1. orthorhombic CuCdVO4 [Cmcm, No. 63], (0 1 0) facet: r2SCAN+U surface energy 0.5 J/m²
2. orthorhombic dicobalt phosphide, (1 1 0) facet: DFT-r2SCAN surface energy 1.9 J/m²
3. hexagonal HfZr2 [P6/mmm, No. 191], (10-12) facet: DFT-r2SCAN surface energy 2.1 J/m²
4. rhombohedral Na5Ag2Tl5 [R-3m, No. 166], (11-26) facet: DFT-r2SCAN surface energy 0.4 J/m²
5. monoclinic Sm2RhCu [P2_1/m, No. 11], (1 0 -1) facet: DFT-r2SCAN surface energy 1.1 J/m²
6. orthorhombic TiNb5 [Cmmm, No. 65], (1 0 0) facet: DFT-r2SCAN surface energy 2.2 J/m²
7. orthorhombic NaZnSb2 [Pmmn, No. 59], (1 0 3) facet: r2SCAN+rVV10 surface energy 0.5 J/m²
8. Zr5Sn3N [P63/mcm], (11-22) surface: DFT-r2SCAN surface energy 1.5 J/m²
9. orthorhombic SrNi2P4 [Fddd, No. 70], (1 1 1) facet, NSP calculation: DFT-r2SCAN surface energy 0.9 J/m²
10. monoclinic Ti2V2C3 [C2/m, No. 12], (2 0 1) facet: DFT-r2SCAN surface energy 2.5 J/m²
11. cubic YFe4Al [F-43m, No. 216], (2 1 0) facet: DFT-r2SCAN surface energy 1.8 J/m²
12. rhombohedral Ge5Te6 [R-3m, No. 166], (0001) facet: DFT-r2SCAN surface energy 0.1 J/m²
13. Sr2Mg16In [R3m], (10-11) surface: DFT-r2SCAN surface energy 0.7 J/m²
14. hexagonal HfTiAl [P6_3/mmc, No. 194], (11-20) facet: DFT-r2SCAN surface energy 2.0 J/m²
15. Fe3Co2 [R-3m], (11-20) surface: DFT-r2SCAN surface energy 2.6 J/m²
16. cubic Sr2AuBi [Fm-3m, No. 225], (1 1 1) facet: r2SCAN+rVV10 surface energy 0.6 J/m²